Formula & System & Method & Remark & Eb (positive if bound) vs. H_i at a depth of 7.0 Å in Si, at EF = Ev(Si) [eV] & Binding energy with respect to the hydrogen interstitial 7.0 Å deep in the silicon (positive when bound) for a Fermi level in the middle of the silicon band gap [eV] & H binding energy referenced to an interstitial site 7.0 Å inside the Si (Fermi energy at the CBM of Si, positive if favorable) [eV] \\
\hline
Si vacancy with added H near the interface of SiO2 on Si(001) (model 2) & at a depth of 2.7 Å in the Si from interface 1 & r²SCAN & one site in one model; includes a wider rearrangement of the stack; not checked against measurements & 1.68 & 2.05 & 2.01 \\